formula, system, functional, remark, dissolution energy relative to bulk Ni [eV], dissolution energy with respect to a free Ni atom [eV]
isolated Ni atom dissolved in borosilicate glass (B/Si = 4/15), "q = +2, EF = Eg/2 above the VBM, average of the lowest-energy sites of all cells", r2SCAN meta-GGA, not checked against measurements; the glass is a bond-switching model, 4.40, -0.19